formula & symmetry & case & method & remark & calculated band gap [eV] \\
\hline
Cd4Hf3SnO12 & P-1 & - & HSE06 & - & 3.75 \\
CoNiInSb(100) slab & P2_1 & 14.6 Å thick & HSE12s & - & 0.00 \\
NbPd2(110) slab & I4/mmm & 7.1 Å thick & HSE06 & - & 0.00 \\
TaRh2(010) slab & Cmmm & 17.9 Å thick & optB88-vdW & - & 0.00 \\
RhPt5 & Cmmm & (100) surface, 3.9 Å film & r2SCAN & - & 0.00 \\
RbLi2BiCl6(11-20) slab & R-3 & 13.1 Å thick & HISS & doubtful: the cells may differ in a second way, such as a distortion that only some of them made, so their differences needn't come from the stated change & 4.80 \\
Zr2Ge & - & (100) film, ≈8 Å thick, Ge → Sn substitution at the outermost Ge sites & HSEsol & - & 0.00 \\
SrBiAs & Cmcm & - & PBEsol & - & 0.00 \\
VCdI4 & C2/m & - & r2SCAN+D3(BJ) & - & 1.31 \\
RbBrF & Fmmm & - & HSEsol & - & 3.59 \\
Pd5Au(100) slab & C2/m & 4.5 Å thick & PBEsol & - & 0.00 \\
Ba2VO4 & Fmmm & - & PBEsol & - & 0.00 \\